Computed values

Crystal, Symmetry, System, Functional, Remark, Result
In3Ga3Se4Te2, #8, "atomically thin sheet, 1L", rev-vdW-DF2, doubtful, EA 4.45 eV
Li7TaO6, #146, "point defect Ir_Ta, substitution level 1/4", DFT (LDA), -, total spin magnetic moment of the cell 2 μ_B; largest on-site spin moment 1.029 μ_B
TiAl2, Cmmm, "Co substituting for Al (site 3 of 3), 1 in 24", SevenNet-0 (machine-learned potential), -, substitution energy E_sub 0.14 eV
ordered MgIn0.5Al1.5O4, #12, -, B3PW91, -, theoretical max. energy gap near EF 5.659 eV; theoretical E_LUMO − E_HOMO 5.659 eV
RbSbS2, #2, "neutral point defect V_Rb (site 1 of 2), relative to the pure elements, supercell of 32 atoms", PET-OMat-S (machine-learned potential), -, formation enthalpy 2.75 eV
ordered ZrI0.5Br2.5, #38, "point defect S_I, substitution level 1/4", r2SCAN+D3(BJ)-ATM, -, substitution energy E_sub -0.47 eV
ordered LaRh2Ge1.5Si0.5, #115, "point defect Au_Rh (site 1 of 3), substitution level 1/16", PET-MAD-S 1.6 (machine-learned potential), -, substitution energy E_sub 1.09 eV
Ca2AgZn2P3, #194, "point defect Ge_P (4-fold site), substitution level 1/18", DFT-r2SCAN, -, unit-cell parameter a 4.154 angstrom; c-axis lattice parameter 21.40 angstrom; average bond length at the dopant site (4 nearest neighbors) 2.508 angstrom; relative change in volume per atom 0.262 %
Hf2CuSi4 (001) surface, #63, film thickness 5.5 Å, HISS, doubtful: it includes the strain energy of another functional's geometry, surface energy γ 2.10 J/m2
SrPdGa, P-62m, -, DFT-HSE06, -, V/N 22.6 Å^3/atom
CaScHf2N4, #74, -, DFT-PBEsol, -, bulk modulus B0 213 GPa
NbWPd2Si2, P21/m, "Cd substituting for Pd (site 1 of 2), 1 in 8", r2SCAN+SOC, -, electronic DOS in a window of about ±0.4 eV centered on the Fermi energy 0.422 states/eV per atom
La2IrPd, #11, -, DFT-r2SCAN, -, electronic DOS in a window of about ±0.2 eV centered on the Fermi energy 0.540 states/eV per atom
YScGa (100) surface, #129, film thickness 12.7 Å, DFT-r2SCAN, -, work function φ 2.97 eV
ordered MoAs0.25P0.75, #6, -, DFT-r2SCAN, -, average nearest-neighbor distance around As (CN = 8) 2.644 angstrom; average nearest-neighbor distance around P (CN = 8) 2.598 angstrom
VCo3, Pm-3m, "Pt substituting for Co, 1 in 24", DFT-PBEsol, -, electronic DOS in a window of about ±0.4 eV centered on the Fermi energy 0.970 states/eV per atom